Formula  Space group  Case  Functional  Remark  Result  experimental value
Cd2Hg2STe3  Pm  -  PW91  -  volume per atom 34 Å³/atom  -
SnWSe4  P-6m2, no. 187  -  rev-vdW-DF2  -  volume per atom 23 Å³/atom  -
Ta2PSbS2  Cm  +2.25% shear strain between [010] and [100]  AM05  -  theoretical band gap 0.0 eV  -
ordered Ba0.5Sr0.5ZrO3  Amm2, no. 38  -3% biaxial strain in the (100) plane  GGA-PBEsol  -  volume per atom 14 Å³/atom  -
ordered ZnS0.5Se0.25Te0.25  Pmm2, no. 25  -  GGA-PBEsol  -  effective mass of electrons 0.12 m_e  -
K2CuMnF6  Fm-3m  -  MACE-MPA-0 (machine-learned potential)  without LO-TO splitting  highest optical phonon frequency at Γ 386 cm-1  -
LaBi2FeO6  R3, no. 146  at 15 GPa  r²SCAN  -  a-axis length 5.840 angstrom; lattice parameter c 13.33 angstrom; ρ_calc 8.966 g/cm3; mean NN distance 2.085 angstrom; smallest first-neighbour distance of iron 1.963 angstrom; longest Fe bond length in the first coordination shell 2.076 angstrom  -
InGaO3  P63/mmc, no. 194  -1.6% biaxial strain in the (0001) plane  PBE0@PBE  -  theoretical minimum direct band gap 3.910 eV  unstrained InGaO3 (β-Ga2O3 type, C2/m): band gap 3.3 eV (approximate)
ordered Hf0.5Zr0.5Se2  I-4m2, no. 119  -  GGA-PBE  doubtful  Voigt–Reuss–Hill shear modulus 30.20 GPa; Hill Young's modulus EH 73.12 GPa; elastic stiffness constant C11 166.9 GPa; elastic stiffness constant C12 25.88 GPa; elastic stiffness constant C13 13.27 GPa; elastic stiffness constant C33 36.51 GPa  -
ordered InP0.5As0.5  P-4m2, no. 115  -  SCAN  doubtful: the result may have an error that comes from the set-up or the analysis  minimum optical phonon frequency ω_min at the Γ point (imaginary modes negative) 88.58 cm-1  -
B12PbSn  P4/mmm  at 3 GPa  GGA-PBE  -  a-axis length 4.184 angstrom; lattice parameter c 8.369 angstrom; ρ_calc 5.163 g/cm3; mean NN distance 1.891 angstrom; smallest first-neighbour distance of boron 1.686 angstrom; longest B bond length in the first coordination shell 1.764 angstrom  -
VMoS2Te2  P-6m2  -  LDA  -  theoretical band gap 0.0 eV  -